First-principles data

r2SCAN+rVV10 gives the reaction B-C + HBr → B-Br + H-C of one molecule with one B-C bond in a-SiBCN containing 8 at.% H (Si28B24N54C8H10 cell) (at one 1.57 Å bond picked as typical, with the attacked B bonded to 2 N and 1 C, and the leaving C to 2 B and 2 Si at angles of 108°, 113° and 114° to the bond, in the product) (remark: the glass is a bond-switching model) a B–C distance (attacked atom to leaving atom) of 2.82 Å, a B···Br separation of the attacked centre and the guest molecule's Br of 1.89 Å, a r(Br_mol···H_transferred) of 2.60 Å and a distance d(C–H) between the leaving and transferred atoms of 1.07 Å.